Computed values

unmodified cobalt (0001), ordered monolayer of the alcohol C8H18O (R-OH → RO* + ½ H2, R = octyl)
functional: BEEF-vdW on rev-vdW-DF2 geometries
remark: this kind of calculation missed its lab check
most stable coverage by energy per molecule (among 3.81, 4.76 and 5.44): 3.81 molecules/nm²

unmodified ruthenium (0001), ordered monolayer of the phosphonic acid C12H27O3P (R-PO(OH)2 → RPO3* + H2, R = dodecyl)
functional: rev-vdW-DF2
remark: this kind of calculation missed its lab check
most stable coverage by energy per molecule (among 3.17, 3.97 and 4.54): 4.54 molecules/nm²

unmodified molybdenum (110), ordered monolayer of the thiol C11H24S (R-SH → RS* + ½ H2, R = undecyl)
functional: rev-vdW-DF2
remark: this kind of calculation missed its lab check
most stable coverage by energy per molecule (among 3.58, 4.09 and 4.77): 3.58 molecules/nm²

clean (001) surface of monoclinic WO$_3$, ordered monolayer of the thiol C6H5F9S (R-SH → RS* + H*, R = 1H,1H,2H,2H-perfluorohexyl, H* on a surface anion)
functional: BEEF-vdW on rev-vdW-DF2 geometries
remark: this kind of calculation missed its lab check; at one density or more, protons moved, so the layer isn't quite the equation's product
packing density with the lower energy per molecule (1.84 vs. 3.69): 3.69 molecules/nm²

unmodified tantalum (110), ordered monolayer of the thiol C2H6S (R-SH → RS* + ½ H2, R = ethyl)
functional: BEEF-vdW on rev-vdW-DF2 geometries
remark: this kind of calculation missed its lab check
most stable coverage by energy per molecule (among 3.72, 4.35 and 5.21): 3.72 molecules/nm²

clean (001) surface of monoclinic HfO$_2$, ordered monolayer of the amine C6H7N (R-NH2 → RNH2*, R = phenyl)
functional: optB88-vdW on rev-vdW-DF2 geometries
remark: this kind of calculation missed its lab check; at one density or more, includes a rearrangement of the surface
packing density with the lower energy per molecule (2.53 vs. 3.79): 2.53 molecules/nm²

bare rutile TiO2(110), ordered monolayer of the phosphonic acid C8H19O3P (R-PO(OH)2 → RPO3H* + H*, R = octyl, H* on a surface anion)
functional: BEEF-vdW on rev-vdW-DF2 geometries
remark: this kind of calculation missed its lab check; sensitive to the slab's thickness; at one density or more, not every molecule is bonded to the surface; at one density or more, protons moved, so the layer isn't quite the equation's product
most stable coverage by energy per molecule (among 2.61, 3.49 and 5.23): 2.61 molecules/nm²

unmodified copper (111), ordered monolayer of the amine C8H19N (R-NH2 → RNH2*, R = octyl)
functional: BEEF-vdW on rev-vdW-DF2 geometries
remark: this kind of calculation missed its lab check; at one density or more, not every molecule is bonded to the surface
most stable coverage by energy per molecule (among 3.64, 4.55 and 5.21): 5.21 molecules/nm²

bare TiN(100), ordered monolayer of the thiol C6H6S (R-SH → RS* + ½ H2, R = phenyl)
functional: optB88-vdW on rev-vdW-DF2 geometries
remark: this kind of calculation missed its lab check
most stable coverage by energy per molecule (among 3.2, 3.74 and 4.48): 3.20 molecules/nm²

bare α-Al2O3(0001), ordered monolayer of C6H6O (R-OH → RO* + H*, R = phenyl, H* on a surface anion)
functional: optB88-vdW on rev-vdW-DF2 geometries
remark: this kind of calculation missed its lab check
most stable coverage by energy per molecule (among 2.56, 3.41 and 5.11): 2.56 molecules/nm²

bare Rh(111), ordered monolayer of the phosphonic acid C12H27O3P (R-PO(OH)2 → RPO3H* + ½ H2, R = dodecyl)
functional: optB88-vdW on rev-vdW-DF2 geometries
remark: this kind of calculation missed its lab check
most stable coverage by energy per molecule (among 3.22, 4.02 and 4.6): 4.02 molecules/nm²

bare monoclinic ZrO2(-111), ordered monolayer of the thiol C2H6S (R-SH → RS* + H*, R = ethyl, H* on a surface anion)
functional: rev-vdW-DF2
remark: this kind of calculation missed its lab check; at one density or more, protons moved, so the layer isn't quite the equation's product
packing density with the lower energy per molecule (2.25 vs. 4.51): 2.25 molecules/nm²